Calculated properties

Task: estimate the harmonic transition-state theory on r2SCAN+rVV10//rev-vdW-DF2 result for the reaction Ni(iPr-amd)2* → Ni(CH3CH(CH3)NC(CH3)NC(CH3)CH3)(iPr-amd)* + H* on Al/Ni-terminated NiAl(110) precovered with 7.3 CH3 per nm² (1.64 nm² cell, iPr-amd: N,N'-diisopropylacetamidinate) (remark: the same calculation in rev-vdW-DF2 missed its lab check on clean surfaces' barriers; may be too fast, as any rise to the separated fragments isn't counted).
Answer: log10 of the forward rate constant in s⁻¹ (200 °C) -1.3, log10 of the forward rate constant in s⁻¹ (300 °C) 1.1, log10 of the forward rate constant in s⁻¹ (400 °C) 2.7 and log10 of the reaction probability per collision from the gas (300 °C, if the layer doesn't block it) -7.8